Simulation summary

ZrSnBa₂O₆ (P4/mmm) by SevenNet-0 (machine-learned potential) → volume per atom 15.1 Å3/atom